Calculated properties

With ωB97X-D3(BJ), we obtain for the reactant adduct in the vapor-phase ligand-exchange step WF₆ + AlH(CH₃)₂ → WHF₅ + Al(CH₃)₂F (spin singlet) a W-F distance (bond that the reaction breaks) of 1.88 Å, a W-F Mayer bond order (bond that the reaction breaks) of 0.87, a Al-H distance (bond that the reaction breaks) of 1.60 Å, a Al-H Mayer bond order (bond that the reaction breaks) of 0.94, a W-H distance (bond that the reaction forms) of 3.97 Å and a W-H Mayer bond order (bond that the reaction forms) of 0.00.

Calculations on wurtzite AlN co-doped with Zn on 8.33% of cation sites and O on 8.33% of anion sites (0 GPa, Al₄₄Zn₄N₄₄O₄ quasirandom supercell, single configuration) with DFT-r2SCAN yield a static permittivity perpendicular to c (at fixed strain) of 7.94 and a static permittivity along c (at fixed strain) of 9.31.

With ωB97X-D3(BJ), we obtain for the transition state of the gas-phase reaction Al(CH3CH(CH3)O)(CH3)2 + cyclo[CH2SiH2CH2SiH2] → Al(CH2SiH2CH2SiH2OCH(CH3)2)(CH3)2 (singlet path; second reactant: a molecular model of a carbosilane ring of two Si; surface modeled: a low-k organosilicate) (remark: another of the model's groups binds in the highest saddle, which may lie too low) a Al-O distance (breaking bond) of 1.80 Å, a Al-O Mayer bond order (breaking bond) of 0.67, a Si-C distance (breaking bond) of 2.09 Å, a Si-C Mayer bond order (breaking bond) of 0.71, a Al-C distance (forming bond) of 2.16 Å and a Al-C Mayer bond order (forming bond) of 0.50.

Calculations on an isolated neutral Nb–I atom pair (most stable electronic state found, E = 0 for the dissociated atoms) with scalar-relativistic r2SCAN (remark: not checked against measurements) yield an interaction energy (2.4 Å apart) of -2.968 eV.

With LAK on r2SCAN geometries, we obtain for an O atom (neighbours Zn at 1.86 Å (which has 2 O), Zn at 2.00 Å (4 O), Zn at 2.01 Å (4 O), Zn at 2.04 Å (4 O); 2.8 Å from the defect) at an O vacancy (charge +1; the missing O was bonded to 1 Ga and 2 Zn; nearest metals Zn at 1.8 Å, Ga at 1.8 Å, Zn at 2.3 Å, Zn at 2.6 Å and Zn at 3.2 Å) in amorphous InGaZnO4 (remark: not checked against measurements; a learned potential made the glass; it may ionize in a larger cell; this form is never the stable one in HSE06) an isotropic ¹⁷O hyperfine coupling of -45.4 MHz, a principal ¹⁷O hyperfine value (smallest in size) of -31.8 MHz, a principal ¹⁷O hyperfine value (middle in size) of -31.9 MHz and a principal ¹⁷O hyperfine value (largest in size) of -72.5 MHz.

Calculations on one Al atom on free-standing pristine monolayer 1H-MoS2, at 2% biaxial tension with rev-vdW-DF2 on r2SCAN+rVV10 geometries (remark: not checked against measurements) yield a barrier to pass through the sheet from where it lands of 3.09 eV.

With r2SCAN+rVV10 on rescaled PBEsol geometries, we obtain for the solute W on the (111) surface of Cu (Fm3̄m) (tungsten adatom at a terrace site, coverage of one atom per 7.6 Å of step, on unreconstructed vicinal (332) with terraces of width 11.7 Å and close-packed B steps exposing triangular microfacets) a magnetic moment of W of 2.7 μB.

Calculations on the aqueous cleavage of the Sn-O bond of Sn(OH)3-OGa(OH)2(H2O) (a cluster model of an oxide of In, Ga, Zn or Sn, such as IGZO or ITO) by HF with H3O⁺ (1 M pre-complexed etchant, +3 explicit H2O, new metal-ligand bond forms first) with PBE0-D3(BJ)/SMD//B3LYP-D4 (remark: this method missed its lab check; includes the metal's uptake of water; the metal may hold too few waters; forms with a further bridge, which can be much lower, were left out) yield a Gibbs energy of the reactant complex relative to the separated reactants (25 °C) of -75.2 kJ/mol, a Gibbs energy of the first transition state relative to the separated reactants (Sn-F forms, 25 °C) of -40.8 kJ/mol, a Gibbs energy of the first intermediate relative to the separated reactants (with the bond whole and a new group other than water on the metal, 25 °C) of -107.1 kJ/mol, a Gibbs energy of the second intermediate relative to the separated reactants (with the bond whole and a new group other than water on the metal, 25 °C) of -59.1 kJ/mol, a Gibbs energy of the third transition state relative to the separated reactants (Sn-O breaks, 25 °C) of -59.8 kJ/mol and a Gibbs energy of the product complex relative to the separated reactants (25 °C) of -101.0 kJ/mol.

Calculations on tricarbonyl(2,3-dimethylbutadiene)ruthenium adsorbed on a full inhibitor layer of acetic acid (bound by AcOH + NH2* → C2H3O2* + NH3; 4.3 per nm²) on amorphous Si₃N₄ with 4.3 NH₂ and 4.3 NH per 100 Å² of surface (supercell area 1.16 nm², p_gas = 10 Pa) with transition-state theory on optB88-vdW//r2SCAN+rVV10 (remark: not checked against measurements; one patch of a glass that a learned potential made; the slab has a lower form; with estimated vibrations) yield a log10 of the equilibrium fractional coverage by the intact molecule, ignoring reactions (250 °C) of -6.5.

With DD-PBE0, we obtain for molecular O₂ trapped interstitially in an amorphous In/Ga/Zn oxide, In:Ga:Zn = 5:1:3 (site beside a cavity, triplet O₂ when q = 0, no metal–O bond at either end) (remark: a learned potential made the glass; not checked against measurements, and a related check on crystals missed; one site in one model; includes a lasting rearrangement of the glass) a transition level below conduction band (0/-2) of 0.47 eV and a transition level below conduction band (-1/-2) of 0.20 eV.

Calculations on O-vacancy defect near the interface of an amorphous Al₂O₃ film on amorphous InGaZn₄O₇ (0.1 Å into the amorphous Al2O3 from interface 1, total charge +1, reaction: H in the O vacancy → the vacancy + H on a nearby anion) with r2SCAN + harmonic transition-state theory (remark: one path at one site in one model; only H's modes are counted; no tunnelling; not checked against measurements) yield a kinetic isotope effect on the forward rate, hydrogen over deuterium (at 125 °C) of 1.6, a kinetic isotope effect on the forward rate, hydrogen over deuterium (at 400 °C) of 1.5, a kinetic isotope effect on the reverse rate, hydrogen over deuterium (at 125 °C) of 4.9 and a kinetic isotope effect on the reverse rate, hydrogen over deuterium (at 400 °C) of 2.7.

With scalar-relativistic r2SCAN, we obtain for an isolated neutral S–Cs atom pair (energetically most favorable electronic state identified) a highest occupied orbital energy (0.25 Å apart) of -3.62 eV, a highest occupied orbital energy (0.3 Å apart) of -3.34 eV, a highest occupied orbital energy (0.35 Å apart) of -3.19 eV, a highest occupied orbital energy (0.4 Å apart) of -2.85 eV, a highest occupied orbital energy (0.45 Å apart) of -2.85 eV and a highest occupied orbital energy (0.5 Å apart) of -3.99 eV.

Calculations on gaseous C2HF3 (name: trifluoroethylene) with PBE0-D3(BJ)//ωB97X-D3(BJ) (remark: this method's mean absolute error is over its lab check's limit; the ion is at best metastable) yield an adiabatic electron affinity of -0.58 eV.

With DFT-r2SCAN, we obtain for GaN in the P63mc structure containing 6.1×10²⁰ oxygen impurities per cubic centimeter on 1.39% of the nitrogen lattice positions (periodically doped with neutral impurities, r2SCAN cell parameters from before doping, excluding SOC) (remark: not checked against measurements) a number of free electrons per dopant of 1.

Calculations on dissolved Si in TiB2 (P6/mmm) (rich limits set by the pure elements or spontaneous vacancies, ignoring other compounds) with optB86b-vdW on r2SCAN geometries (remark: not checked against measurements; may not be converged with the cell's size; this route is in doubt) yield an equilibrium activation energy of diffusion as an interstitial, from its most stable site (Ti-rich) of 9.82 eV and an equilibrium activation energy of diffusion as an interstitial, from its most stable site (B-rich) of 8.48 eV.

With PBE0-D3(BJ)/SMD//B3LYP-D4, we obtain for the aqueous cleavage of the Si-O bond of Si-OH at a corner of the cage Si4O6, whose other corners bear H (a cluster model of SiO2) by H3PO4 (3 additional explicit H₂O, etchant at 1 mol L⁻¹, associative reaction path) (remark: this method missed its lab check; in ωB97M-V/SMD it lies below a neighboring minimum, so is no barrier from that side) a Gibbs energy of the first transition state relative to the separated reactants (Si-O forms, 25 °C) of 35.9 kJ/mol.

With r2SCAN-D4//PBE0-D3(BJ), we obtain for the gas-phase reaction Mg(acac)2(OH2) → Mg(acac)2 + H2O (acac: acetylacetonato) (remark: not checked against measurements) a bond dissociation enthalpy at 298 K of 43.9 kJ/mol.

With transition-state theory with Eckart tunneling on ωB97M-V//ωB97X-D3(BJ), we obtain for the gas-phase H-atom attack on Cu(dmap)2 that leaves Cu(CH₃N(CH₂)CH₂CH(CH₃)O)(dmap) and releases H₂ (dmap: 1-dimethylamino-2-propoxide) (remark: not checked against measurements; spin-contaminated) a log10 of the reaction probability per collision (100 °C, high-pressure limit) of -7.5, a log10 of the reaction probability per collision (200 °C, high-pressure limit) of -6.5, a log10 of the reaction probability per collision (300 °C, high-pressure limit) of -5.8 and a log10 of the reaction probability per collision (400 °C, high-pressure limit) of -5.3.

With RPBE + transition-state theory with a kT/h prefactor, we obtain for an N dangling bond (backed by three Ga) near the interface of Si3N4 on the polar faces of GaN (0.8 Å into the GaN from interface 2, the N face, (000-1), of GaN against Si3N4, total charge 0, reaction: N-H + H′2 → N-H′ + HH′) (remark: one path at one site in one model; an end point may not be fully relaxed; more than one step, with one saddle converged; not checked against measurements) a log10 of the zero-point-corrected reverse rate per second (at 125 °C) of 7.2 and a log10 of the zero-point-corrected reverse rate per second (at 400 °C) of 9.8.

Calculations on the silyl-transfer reaction SiCl₄ + SiH₄ → SiH₃SiCl₃ + HCl in the gas phase with ωB97X-D3(BJ) yield a Si-Cl distance (reacting bond in the first reactant) of 2.02 Å, a Si-Cl Mayer bond order (reacting bond in the first reactant) of 1.25, a Hirshfeld charge on the Si in the first reactant of 0.34 e, a H-Si distance (reacting bond in the second reactant) of 1.48 Å and a H-Si Mayer bond order (reacting bond in the second reactant) of 0.96.

Calculations on InAs (F-43m) with Se on 3.12% of the As sites (5.6×10²⁰ cm⁻³) (periodic array of neutral dopants, at the undoped r2SCAN+rVV10 lattice, no spin-orbit coupling) with TASK on r2SCAN geometries (remark: not checked against measurements; the sampled k-points may miss some valleys) yield a Fermi level above the conduction band edge (undoped host with as many electrons in jellium) of 1.258 eV.

With DFT-HSE06, we obtain for Gd,Ta-codoped polar orthorhombic Hf₀.₅Zr₀.₅O₂ (Pca2₁) with 12.5% Gd and 12.5% Ta on the cation sites (0 GPa, Hf₁₂Zr₁₂Gd₄Ta₄O₆₄ quasirandom supercell, single configuration) (remark: not checked against measurements) a Hill bulk modulus of 179 GPa and a Hill shear modulus of 99 GPa.

Calculations on Al_Zr in HfO₄Zr (Pc) (polar orthorhombic phase, Hf and Zr in alternate (001) planes, charge +1, spin 1, about C1 symmetry, nucleus: Zr with 7 O at 2.00 to 2.51 Å, 2.51 Å from the atom with the most spin) with r2SCAN on HSE06 geometries (remark: a lower, rearranged state exists) yield a quadrupole coupling eQVzz/h of ⁹¹Zr of -37.8 MHz and a net spin on the atom (in its Voronoi cell) of -0.008 electrons.

With rev-vdW-DF2, we obtain for Pd_3 cluster on the clean GaN(101̄0) surface (lowest-energy isomer identified, without surface reaction) (remark: the same calculation in r2SCAN+rVV10 missed its lab check) a binding energy per atom against isolated adatoms (positive if bound) of 0.24 eV, an energy to detach one atom as an isolated adatom of 0.38 eV, an energy per atom relative to the bulk metal of 1.07 eV and a binding energy per atom against free atoms (positive if bound) of 2.95 eV.